formula & symmetry & system & method & remark & result \\
\hline
Si(100)-(2×1), with one NH2 and one H on each dimer, and every NH2 on the same side of the row & - & band of the N-H stretch of NH bonded to Hf and Si (one mode per cell) at the reacting site after the step N-H* + HfCl4 → N-HfCl3* + HCl, 1.2 nm² cell & DFT-PBEsol & the product may have lower forms & average interatomic distance in the bonds that stretch 1.032 Å \\
gaseous SeO2Br & - & name: bromodioxoselenium & CCSD(T)//ωB97X-D3(BJ) & not checked against measurements & IE_v 11.02 eV; IE_ad (rearranged cation structure) 8.96 eV; EA_vert 3.98 eV; AEA 4.51 eV; anion vertical detachment energy 4.66 eV \\
polar orthorhombic (Pca21) HfO2 with Sc on 12.5% of the cation sites and compensating vacancies on 3.12% of the O sites & - & (001) film at -2% biaxial strain, one quasi-random Hf28Sc4O62 cell, single domain, axis 1 the long one and 3 along the polarization as counted from fluorite & r2SCAN+rVV10 & not checked against measurements & elastic tensor component C11 437 GPa; elastic tensor component C22 417 GPa; elastic tensor component C33 430 GPa; elastic tensor component C23 154 GPa; elastic tensor component C13 139 GPa; elastic tensor component C12 196 GPa \\
wurtzite cadmium monosulfide & P63mc, #186 & N atom occupying a S lattice site & DD-RSH-CAM & this method missed its lab check on levels & emission bandwidth at 300 K for electron capture by a center of charge 0 0.51 eV \\
iridium monosilicide (IrSi) & Pnma, #62 & oxygen atoms inserted at random interstitial positions, 3.0 defects per 100 lattice sites & r2SCAN on PBEsol geometries & - & g(EF), electronic density of states per atom at the Fermi level 0.28 states/(eV atom) \\
surface reaction Zn(C2H5)(ads) + RhCl(CO)2(ads) → Zn(C2H5)Cl(ads) + Rh(CO)2(ads) on Rh(111) & - & - & harmonic transition-state theory on r2SCAN+rVV10//rev-vdW-DF2 & the same calculation in rev-vdW-DF2 missed its lab check on barriers; no saddle was found on the path; the slab's lower magnetic state isn't used; a reactant or product has no intact minimum & log10 of the forward reaction rate per site in s⁻¹ at unit coverages and 200 °C 11.7; log10 of the forward reaction rate per site in s⁻¹ at unit coverages and 300 °C 12.0; log10 of the forward reaction rate per site in s⁻¹ at unit coverages and 400 °C 12.2 \\
borophosphosilicate glass with three B and two P to 14 Si (modelled as Si28B6P4O75) & - & one Ne atom, at one cell's lowest site, centred 3.09 Å from the nearest atom of the undisturbed glass, closest contact Ne to O 3.09 Å, at rest & r2SCAN+rVV10 & the glass is a bond-switching model & q_Bader(Ne) -0.01 e; largest single-atom displacement of the glass network 0.02 Å; glass strain energy 0.00 eV \\
the reaction MoOF4* → MoF4* + O* on Mo(321) & - & - & optB88-vdW//rev-vdW-DF2 & this method puts whole depositions too far uphill & ΔrE for separately adsorbed species -1.05 eV \\
clean RuAl(110) slab & - & C atom (bonded to H, 2 C and Ru; C-C 1.42 to 1.43 Å, C-Ru 2.22 Å; one of 3 alike) of intact adsorbed Ru(EtCp)2, adsorption density 1.00 nm⁻² & r2SCAN ΔSCF on r2SCAN+rVV10 geometries & not checked against measurements; partly dissociated, with a bond stretched by over 18%; at best metastable, as a reacted form is lower; a charge-transfer final state, so the main line may lie higher & C 1s BE shift from Ru(EtCp)2 vapor (reference atom: C bonded to H, 2 C and Ru, with heavy neighbors at 1.43, 1.43 and 2.18 Å), with the work function of the surface before adsorption added -0.26 eV; final-state (screening) part of the C 1s shift (relative to C bonded to H, 2 C and Ru in gaseous Ru(EtCp)2, 1.43, 1.43 and 2.18 Å from its heavy neighbours, after adding the adsorbate-free surface's work function) -2.11 eV \\
Ir & Fm-3m & randomly placed interstitial O atoms, 5.8 per 100 lattice sites, atoms at rest, averaged over directions & r2SCAN + Kubo-Greenwood on PBEsol geometries & not checked against measurements & ρ_res 28.3 uOhm cm; specific residual resistivity of the defects ρ0/c 4.9 μΩ cm per % of sites \\
a-MoO3 with 4.1 OH/nm² (Mo native oxide model) & - & reaction [C6H6N]* + MoCl5 → Cl* + [C6H6N]MoCl4 at a full inhibitor layer of aniline (bound by aniline + OH* → C6H6N* + H2O; 2.7 per nm²), less one molecule per cell,, in-plane cell area 1.46 nm² & r2SCAN+rVV10 & not checked against measurements; a structure isn't fully relaxed; an inhibitor lifts off the surface, over an unknown barrier; from a constrained structure, not a true saddle; its electronic state is in doubt; one patch of a glass that a learned potential made & transition-state level, with the zero of energy at the separated reactants -0.87 eV; activation energy from the adsorbed state 1.00 eV \\
gallium monoarsenide (GaAs) & - & Mg atom occupying a Ga lattice site, 1E20 defects/cc, defect charge -1, free-carrier scattering off & HSE06 (partly with r2SCAN force constants) + T-matrix and Boltzmann transport & the same calculation in r2SCAN missed its lab check on dopants that give free carriers; the defect's scattering is probably a little low & kL (T = 300 K, boundary scattering length 20 nm) 6.47 W m⁻¹ K⁻¹; kL (T = 300 K, boundary scattering length 100 nm) 13.5 W m⁻¹ K⁻¹; kL (T = 300 K, boundary scattering length 1000 nm) 24.0 W m⁻¹ K⁻¹ \\
fluorinated (111) surface of cubic bixbyite In2O3, 3.4 F atoms/nm² & - & reaction InI* + F* + HI(g) → InI2* + HF(g) at a top In atom (originally bonded to 3 O and 3 F), 1.78 nm² slab cell & ωB97M-V//r2SCAN+rVV10 & not checked against measurements; a state may be metastable & energy of reaction for ligand uptake -0.43 eV \\
an isolated pair of neutral Br and Nb atoms & - & lowest electronic state found, head-on collision, by centre-of-mass energy & scalar-relativistic PBE0 & not checked against measurements & distance of closest approach at 1 eV 1.857 Å; distance of closest approach at 3 eV 1.788 Å; distance of closest approach at 10 eV 1.631 Å; distance of closest approach at 30 eV 1.418 Å; distance of closest approach at 100 eV 1.142 Å; distance of closest approach at 300 eV 0.881 Å \\
V_OH defect (one H inside an O vacancy) in a-In-Sn-Zn-O with In:Sn:Zn = 3:1:2 & - & at EF = E_CBM, against ½O2 and ½H2 & HSE06 (relaxed in HSE06) & a learned potential made the glass; not checked against measurements & σ of the defect formation energy E^f over all sampled sites for q = +1 0.32 eV \\
zirconium(III) nitride (ZrN) & Fm-3m, #225 & neutral N vacancy, rich limits from the elemental reference phases or the onset of spontaneous vacancy formation, neglecting secondary compound phases & DFT-r2SCAN & not checked against measurements & Zr-rich formation energy 0.00 eV; N-rich formation energy 2.22 eV \\